[DFT-r2SCAN] La3ONS2 (space group No. 12): electronic permittivity = 5.59, ionic permittivity = 12.2, refractive index = 2.36, birefringence = 0.042, reflectance below the gap = 0.164, electronic polarisability = 23.4 Å³ per formula unit